Calculated properties

Compound	Space group	Case	Functional	Average nearest-neighbor distance [angstrom]	Slab thickness d between the centres of the outermost atoms [angstrom]	Minimum distance between any two atoms [angstrom]
Sn2Ge3SeTe4	R3m	(11-20) face, 6.4-Å-thick slab	r2SCAN meta-GGA	2.688	4.199	2.532